Computed values

HSE06 predicts that LaScOS₂ (space group P4/nmm, no. 129) has a theoretical band gap of 1.11 eV.

GGA-PBEsol predicts that WTiPt₂ (space group Cmmm, no. 65) has a volume of 14.9 Å³ per atom.

GGA-PBEsol predicts that FeTi₂Te₄ (space group C2/m, no. 12) has a density of 7.456 g/cm³, a mean distance to the nearest neighbour of 2.606 Å, a lattice constant a of 13.70 Å, a lattice constant b of 3.781 Å, a lattice constant c of 6.385 Å and a β of the conventional cell of 116.9 °.

r2SCAN+D3(BJ) gives Sb4Al3PAs6 (space group R3m) a density of states within about 0.4 eV of the Fermi level of 0.112 states/eV per atom.

rev-vdW-DF2 gives Sc₂Sb₂Se₃Te₃ (space group Pm, no. 6) (at 2 GPa) a volume of 26.7 Å³ per atom.

rVV10 predicts that C₆H₈N₂O₂Se (space group P2₁/c, no. 14) (on the lattice of C6H8N2O2S) has a hole mass (harmonic mean over directions) of 3.962 m_e.

LDA gives Y₉Al₃SO₂ (space group P3̄m1, no. 164) (+1.5% uniaxial strain along [0001]) a density of states within about 0.4 eV of the Fermi level of 0.625 states/eV per atom.

rVV10 predicts that C6H2F4O2 (space group P21/c) (+3% biaxial strain in the (010) plane, other dimensions held) (remark: without LO-TO splitting) has a highest zone-center phonon of 3349 cm⁻¹.

r²SCAN predicts that SrCaPdNiAs₄ (space group P1, no. 1) (+1% uniaxial strain along [100]) has a longest distance from Ca to its first shell of neighbours of 3.483 Å and a mean transverse strain of -0.348 %.

HLE17 gives PbBeZn₂Se₄ (space group P3m1, no. 156) an electron effective mass of 1.10 electron masses.

r²SCAN predicts that MgPb₂ZnTe₄ (space group I4̄, no. 82) has a volume of 38.4 Å³ per atom.

HSE12s gives LuRu₂GaC (space group Cmcm, no. 63) a theoretical band gap of 0.00 eV.

SCAN+rVV10 gives CsK2RhO2 (space group I4/mmm) (+3% biaxial strain in the (001) plane) a magnetic moment of 0.33 μB per atom.

r²SCAN gives Co7In (space group Fm-3m) (at 7.5 GPa) a magnetic moment of 1.45 μB per atom.

mBEEF predicts that carbon diselenide (space group Cmce, no. 64) (at 3 GPa) has an electron effective mass of 0.75 electron masses.

SevenNet-0 (machine-learned potential) predicts that Nb₂VPd₁₂ (space group I4/m, no. 87) has a shear modulus (Hill average) of 36.68 GPa, a Young's modulus (Hill average) of 103.0 GPa, an elastic constant C11 of 211.7 GPa, an elastic constant C12 of 149.8 GPa, an elastic constant C13 of 169.2 GPa and an elastic constant C33 of 198.1 GPa.

GGA-PBEsol predicts that Ta5WCo4 (space group P4/mmm) (on the lattice of Ta5WMo4) has a bulk modulus of 139 GPa.

optB88-vdW gives MnFe₃Co₃Pt (space group P4mm, no. 99) (remark: not the ground state) a magnetic moment of 1.87 μB per atom.

PET-OMAD-S (machine-learned potential) gives Pb₅SnSe₆ (space group P3̄m1, no. 164) (+3% uniaxial strain along [0001], other dimensions held) an energy relative to the unstrained cell of 4.845 meV/atom and a uniaxial stress, positive in tension of 1.827 GPa.

CAM-B3LYP predicts that In₃Ga₄AlAs₈ (space group Pm, no. 6) (+2% biaxial strain in the (010) plane) has a theoretical smallest direct gap of 2.668 eV.

MACE-MPA-0 (machine-learned potential) gives MoOs₃ (space group Pmmn, no. 59) a formation energy of -0.06 eV per atom.

PBEsol+D3(BJ) predicts that a two-dimensional (2D) nanosheet of indium monoselenide (+1.6% uniaxial strain along a shortest lattice vector, other dimensions held) has an energy relative to the unstrained cell of 1.104 meV/atom and a uniaxial stress, positive in tension of 0.885 N/m.

LDA predicts that La₅CoSn (space group P4/mmm, no. 123) (-3.6% biaxial strain in the (001) plane) has a theoretical band gap of 0.00 eV.

GGA-PBEsol gives SrLaAsSe (space group P2₁/m, no. 11) an energy relative to the R3m order of 0.471 meV/atom.

vdW-DF-cx predicts that ScHfCoZn (space group P4mm, no. 99) (spins ferromagnetic) (remark: doubtful) has a largest spin moment on one atom of 0.250 μB.

MACE-MPA-0 (machine-learned potential) gives CsLiHg₄Bi₂ (space group P3m1, no. 156) (remark: without LO-TO splitting) a highest zone-center phonon of 266 cm⁻¹.

r²SCAN gives YNiAl₂ (space group Cmcm, no. 63) a volume of 17.7 Å³ per atom.

HSE06 predicts that IrBiS (space group P2₁3, no. 198) (-2.4% uniaxial strain along [001]) has a density of 12.58 g/cm³, a mean distance to the nearest neighbour of 2.478 Å, a shortest distance from S to its first shell of neighbours of 2.415 Å, a longest distance from S to its first shell of neighbours of 2.603 Å and a mean transverse strain of 0.503 %. In experiments on unstrained IrBiS (pyrite type, P213), the density is 12.41 g/cm³ (298 K, ordered, X-ray density).

SCAN gives Nb₈Ru (space group I4/mmm, no. 139) a density of states within about 0.2 eV of the Fermi level of 0.955 states/eV per atom.

r2SCAN+rVV10 predicts that La₄PdO₈ (space group Cmmm, no. 65) has an electron effective mass of 1.58 electron masses.

GGA-PBEsol gives Co₄CuNiAl₂ (space group Cmmm, no. 65) a magnetic moment of 0.59 μB per atom.

WC gives RuNi3 (space group Pm-3m) (on the lattice of RuPd3) an elastic Debye temperature of 304.1 K.